First-principles data

formula, functional, shortest Mg–C bond distance to the departing ligand in the reactant [Å], longest magnesium-carbon distance to the departing ligand in the reactant [Å], total Mayer-Wiberg bond order to the leaving ligand, atoms-in-molecules (AIM) charge on the leaving ligand in the reactant [e], non-ZPE-corrected dissociation energy to fragments in their unrelaxed geometries [kJ/mol]
the gas-phase reaction MgCp2 → MgCp + Cp, PBE0-D3(BJ), 2.322, 2.325, 0.31, -0.85, 359